Calculated properties

With r²SCAN, we obtain for CaCdSi₂O₆ in P4/mmm (superlattice with a 2 + 2 repeat) a formation energy of -2.6 eV/atom. Calculations on Mg₄Ta₂Pd₃Pt₃ in P4/mmm (superlattice with a 1 + 1 repeat) with PET-MAD-S 1.6 (machine-learned potential) yield a formation energy of -0.7 eV/atom. With HSE06, we obtain for Ni2TeSe3S3 in P31m (1 + 1 superlattice) (remark: doubtful: it includes the strain energy of another functional's geometry) a formation energy of 0.0 eV/atom. Calculations on Ni₂Au in P-3m1 with r²SCAN (remark: doubtful: it includes the strain energy of another functional's geometry) yield a formation energy of 0.2 eV/atom. Calculations on IrPtSi₂ in Pmc2₁ (superlattice with a 3 + 3 repeat) with PBEsol yield a formation energy of -0.8 eV/atom. Calculations on Hf₂CoNi in Amm2 with PBEsol yield a formation energy of -0.5 eV/atom. With r²SCAN, we obtain for CoNiIr₄Si₄ in P-3m1 (superlattice with a 2 + 2 repeat) a formation energy of -0.6 eV/atom. Calculations on CoAgCu4 in C2/m (2 + 2 superlattice) with r²SCAN (remark: doubtful: it includes the strain energy of another functional's geometry) yield a formation energy of 0.2 eV/atom. With PET-OMat-S (machine-learned potential), we obtain for HfMn₂AsP in Pmmn (superlattice with a 2 + 2 repeat) a formation energy of -0.6 eV/atom. Calculations on Hf₂RuRh in P4/mmm (superlattice with a 1 + 1 repeat) with LDA yield a formation energy of -0.8 eV/atom. Calculations on MgHfZrPd in P4mm with RPA@r2SCAN yield a formation energy of -0.4 eV/atom. In the lab, NbCo2 (Fd-3m) shows a formation enthalpy of -13.7 kcal/mol, or -0.198 eV/atom (298 K). With LDA, we obtain for cubic Laves phase NbCo₂ a formation energy of -0.3 eV/atom. Calculations on LaAg2AlIn in I4mm (3 + 3 superlattice) with TM yield a formation energy of -0.3 eV/atom. With PBEsol, we obtain for TaAg in Cmme a formation energy of 0.1 eV/atom. Calculations on CdCoNiIn in F-43m with r²SCAN (remark: not the ground state; doubtful) yield a formation energy of 0.1 eV/atom. With RPA@r2SCAN, we obtain for TiVB₂ in Pmc2₁ (superlattice with a 1 + 1 repeat) a formation energy of -0.8 eV/atom.